bixbyite indium(III) oxide, Zn<sub>In</sub>-Zn<sub>In</sub>, charge 0, on the In site with 6 O at 2.13 to 2.23 Å, atom: In with 5 O at 2.10 to 2.20 Å, 3.5 Å from the defect by HSE06 ΔSCF on r²SCAN geometries (remark: such values missed their lab check, which had only other elements) => ΔE<sub>B</sub>(In 3d) relative to the same site in the perfect lattice 0.28 eV, ΔE<sub>B</sub>(In 3d) relative to the perfect-crystal In site average 0.30 eV
amorphous In-Ga-Zn-O (In:Ga:Zn = 2:1:2), In atom (neighbours O at 2.03, 2.07, 2.08 and 2.11 Å; nearest metal Ga at 3.32 Å; 2.54 Å from the defect) at interstitial H (charge +1; as a hydroxyl; nearest metals In at 2.5 Å, In at 2.5 Å, In at 2.7 Å, Zn at 3.0 Å and In at 3.3 Å) by r²SCAN ΔSCF (remark: not checked against measurements; a learned potential made the glass; without the cell's charged background, about 0.2 eV higher per unit of positive charge) => In 3d BE shift vs. mean In BE of the defect-free film 0.63 eV
amorphous In-Zn-O with In:Zn = 2:1, In atom (with a share of the trapped electrons; neighbours O at 2.08, 2.09, 2.13 and 2.33 Å; nearest metal In at 2.89 Å; 1.95 Å from the defect) at an O vacancy with one H 3.3 Å away (charge -1; as H on metal; the missing O was bonded to 3 In and 1 Zn; the metals nearest to the vacant site are In at 1.8 Å, In at 1.9 Å, In at 2.0 Å, In at 3.4 Å and In at 3.5 Å) by HSE06 ΔSCF on r²SCAN geometries (remark: not checked against measurements; a learned potential made the glass; metals trap two of the electrons, and in HSE06 such forms are almost never as stable as charge +1; without the cell's charged background, about 0.2 eV higher per unit of positive charge) => In 3d BE shift vs. mean In BE of the defect-free film -0.34 eV